Mg2TiCl6 (Pnnm, no. 58) was studied in r²SCAN+U+rVV10, where its net moment equals 0.0 μB per atom.
Within PBEsol, Mg6Au3Sn (P4/mmm, no. 123) is found to have a net moment of 0.0 μB per atom.
Within HSE06+D3, Ba3MgCd5As6 (P31m, no. 157) is found to have a net moment of 0.0 μB per atom.
Within r²SCAN+U+rVV10, KMnZrF7 (C2/m, no. 12) (remark: the magnetic order is undecided) is found to have a net moment of 0.0 μB per atom.
Rb2HfO3 (Cmc21, no. 36) was studied in r2SCAN, where its net moment equals 0.0 μB per atom.
Within r²SCAN+U, SrCo2(AsO4)2 (P-1, no. 2) is found to have a net moment of 0.0 μB per atom.
Within r2SCAN, Bi7Pt10O24 (P1) is found to have a net moment of 0.0 μB per atom.
Within r2SCAN, CaYHf2N4 (R-3m, no. 166) is found to have a net moment of 0.0 μB per atom.
Within r²SCANh, VSbO4 (I41md, no. 109) is found to have a net moment of 0.3 μB per atom.
Co20Ga3B6 (Fm-3m, no. 225) was studied in r2SCAN, where its net moment equals 0.8 μB per atom.
CaZr2O2N2 (R-3m) was studied in rev-vdW-DF2, where its net moment equals 0.0 μB per atom.
Zr3AlC (Cmcm, no. 63) was studied in r2SCAN, where its net moment equals 0.0 μB per atom.
Hf3Zr2C2 (P3m1) was studied in PBEsol, where its net moment equals 0.0 μB per atom.
Within r²SCAN+rVV10, PdV2Se6 (C2/m, no. 12) is found to have a net moment of 0.0 μB per atom.
Sc2ON (P4/mmm, no. 123) was studied in r2SCAN, where its net moment equals 0.0 μB per atom.
Within r²SCAN+rVV10, Ag9Si2O8(NO3) (P1, no. 1) is found to have a net moment of 0.0 μB per atom.